- Fe₄Sc₃Ge₂Si₂ [Immm], Er_Sc (13-fold site), 16.7% Er: PBEsol (remark: not the ground state) density of states within about 0.4 eV of the Fermi level 1.071 states/eV per atom, spin polarisation near the Fermi level -44.84 %, net spin moment of the cell 14.22 μB, largest spin moment on one atom 2.634 μB
- Sc4Pt2PdAg [R-3m], neutral Sc-on-Ag antisite, 32-atom cell: WC density of states within about 0.4 eV of the Fermi level 0.885 states/eV per atom
- 4Hc-TaSe2 [P63mc]: LDA density of states within about 0.4 eV of the Fermi level 0.690 states/eV per atom
- La₃CaTe₄ [Cmmm], neutral Ca_La (site 1 of 2), 32-atom cell: r2SCAN density of states within about 0.4 eV of the Fermi level 0.532 states/eV per atom
- Hf4GeC2Bi [P-6m2], neutral N interstitial, 32-atom cell: SOGGA11 density of states within about 0.4 eV of the Fermi level 0.370 states/eV per atom
- W₇Ti₂ [P3̄m1], Ta_W (next to 4 Ti and 10 W), 1 in 28: PBEsol density of states within about 0.4 eV of the Fermi level 0.732 states/eV per atom
- rhombohedral antimony [R3̄m], Au_Sb, 3.12% Au: r2SCAN+SOC density of states within about 0.4 eV of the Fermi level 0.276 states/eV per atom
- MoTaSSe₃ [P3m1], As_S (next to 3 Mo), 1 in 6: MS-PBEl density of states within about 0.4 eV of the Fermi level 0.454 states/eV per atom
- BaZn2Ga6 [P4/mmm], neutral Zn vacancy, 36-atom cell: PBEsol density of states within about 0.4 eV of the Fermi level 0.353 states/eV per atom
- ordered Zr₀.₇₅Ti₀.₂₅Se₀.₂₅Te₁.₇₅ [P3m1], neutral Ti_Te (site 6 of 7), 36-atom cell: MS-PBEl density of states within about 0.4 eV of the Fermi level 0.556 states/eV per atom
- Co₂MnScC [P2/m], neutral V_Sc, 30-atom cell: r2SCAN density of states within about 0.4 eV of the Fermi level 0.511 states/eV per atom, spin polarisation near the Fermi level -0.56 %, net spin moment of the cell 29.1 μB, largest spin moment on one atom 2.970 μB
- Sr8AuN4 [R-3m], Ba substituting for Sr (site 1 of 2), 1 in 16: BEEF-vdW density of states within about 0.4 eV of the Fermi level 0.271 states/eV per atom
- GeSi5C5Sn [Pm], Bi substituting for Sn, 1 in 4: SG4 density of states within about 0.4 eV of the Fermi level 0.117 states/eV per atom
- Sn₂MnZr₃Hf₃ [P6̄2m], As_Sn, 16.7% As: HSE06 density of states within about 0.4 eV of the Fermi level 0.715 states/eV per atom
- RhCu3Al6 [P3m1], Sn substituting for Al (site 1 of 6), 1 in 18: HISS density of states within about 0.4 eV of the Fermi level 0.164 states/eV per atom
- ZrNbSn2Te7Se [Pm]: rev-vdW-DF2 density of states within about 0.4 eV of the Fermi level 0.495 states/eV per atom, energy of mixing from ZrNbSn2Te8 and ZrNbSn2Se8 in the Pm structure -10.90 meV/atom
- In₂CuPd₅ [Pbam]: SG4 density of states within about 0.4 eV of the Fermi level 0.435 states/eV per atom
- Hf3Zr3TaN8 [R-3m], neutral Ta-on-Zr antisite, 30-atom cell: r2SCAN+SOC density of states within about 0.4 eV of the Fermi level 0.300 states/eV per atom
- Ru2NiB2 [P4/mbm], Al substituting for Ni, 1 in 8: optB88-vdW density of states within about 0.4 eV of the Fermi level 0.661 states/eV per atom
- Ba2Au4GaGe3 [P-4m2]: HSE12s density of states within about 0.4 eV of the Fermi level 0.406 states/eV per atom
- AlCu₄Y₂Ge₃ [C222], Sn_Ge (5-fold site), 1 in 9: PBEsol density of states within about 0.4 eV of the Fermi level 0.320 states/eV per atom
- HfZrNb2S8 [C2/m], Br substituting for S (site 1 of 4), 1 in 16: HSE12s density of states within about 0.4 eV of the Fermi level 0.193 states/eV per atom
- Al₆PdCa [P4/mmm], In_Pd, 1 in 4: rMS-RPBEl density of states within about 0.4 eV of the Fermi level 0.250 states/eV per atom
- Nb₂ScBa₃O₉ [P3̄m1]: PBEsol density of states within about 0.4 eV of the Fermi level 0.202 states/eV per atom